DFT results

LC-ωPBE gives near-interface Ge dangling bond (back bonds: 2 Ge, 1 O) in HfO2 on Ge(001) (0.4 Å into the Ge from interface 2, the lower (001) face of Ge against HfO2, total charge 0, reaction: Ge• + H2 → Ge-H + H) (remark: one path at one site in one model; not checked against measurements) a reaction energy from isolated reactants to isolated products of 1.22 eV. LC-ωPBE gives a three-Ga-backed N dangling-bond trap near Si3N4 on polar-face GaN (0.9 Å into the GaN from interface 2, the N face, (000-1), of GaN against Si3N4, total charge 0, reaction: N• + H2 → N-H + H) (remark: one path at one site in one model; not checked against measurements) a reaction energy from isolated reactants to isolated products of -0.37 eV. HISS predicts that a Si dangling bond (backed by three Si, a centre of the Pb family) near the interface of SiO2 on Si(110) (0.8 Å into the Si from interface 2, total charge 0, reaction: Si• + H2 → Si-H + H) (remark: one path at one site in one model; the same calculation in HSE06 missed its lab check) has a reaction energy from isolated reactants to isolated products of 1.15 eV. r2SCAN meta-GGA predicts that a Si dangling bond (backed by two N and one O) near the interface of Si2N2O on Si(001) (3.5 Å into the amorphous Si2N2O from interface 1, total charge 0, reaction: Si• + HF → Si-F + H) (remark: one path at one site in one model; an end point may not be fully relaxed; not checked against measurements) has a reaction energy from isolated reactants to isolated products of -0.74 eV. r2SCAN+rVV10 predicts that a near-interface Ge dangling-bond defect backed by one Ge and two Si at SiO2 on relaxed Si0.5Ge0.5(001) (0.5 Å into the Si0.5Ge0.5 from interface 2, total charge 0, reaction: Ge• + H2 → Ge-H + H) (remark: one path at one site in one model; the same calculation in HSE06 missed its lab check) has a reaction energy from isolated reactants to isolated products of 1.31 eV. r2SCAN+rVV10 gives a dangling bond of Ge3≡Ge• type near the Ge(001)/Al2O3 interface (0.6 Å into the Ge from interface 2, the lower (001) face of Ge against Al2O3, total charge 0, reaction: Ge• + H2 → Ge-H + H) (remark: one path at one site in one model; an end point may not be fully relaxed; not checked against measurements) a reaction energy from isolated reactants to isolated products of 1.63 eV. r2SCAN+rVV10 predicts that a threefold-coordinated Ga atom with one dangling bond and three N neighbours, near the interface between SiO2 and the polar faces of GaN (0.7 Å into the GaN from interface 1, the Ga face, (0001), of GaN against SiO2, total charge 0, reaction: Ga• + H2 → Ga-H + H) (remark: one path at one site in one model; not checked against measurements) has a reaction energy from isolated reactants to isolated products of 1.25 eV. r2SCAN meta-GGA gives a dangling bond of Si3≡Si• type near the Si(001)/HfO2 interface (0.7 Å into the Si from interface 2, the lower (001) face of Si against HfO2, total charge 0, reaction: Si• + HCl → Si-Cl + H) (remark: one path at one site in one model; not checked against measurements) a reaction energy from isolated reactants to isolated products of 0.36 eV. r2SCAN meta-GGA predicts that a Ga DB (As_2O back-bonded) near Al2O3/In0.5Ga0.5As(001) with cation termination (0.5 Å into the In0.5Ga0.5As from interface 1, the upper cation-terminated (001) face of In0.5Ga0.5As against Al2O3, total charge 0, reaction: Ga-H + HCl → Ga-Cl + H2) (remark: one path at one site in one model; not checked against measurements) has a reaction energy from isolated reactants to isolated products of -1.06 eV. HSE06 hybrid DFT gives a dangling bond of Ge3≡Ge• type near the Ge(001)/GeO2 interface (1.5 Å into the Ge from interface 2, total charge 0, reaction: Ge• + HF → Ge-F + H) (remark: one path at one site in one model; not checked against measurements) a reaction energy from isolated reactants to isolated products of 1.40 eV. HISS gives an N dangling bond (backed by two Si) near the interface of Si3N4 on Si(001) (0.4 Å into the Si from interface 1, total charge 0, reaction: N• + H2 → N-H + H) (remark: one path at one site in one model; not checked against measurements) a reaction energy from isolated reactants to isolated products of 0.22 eV.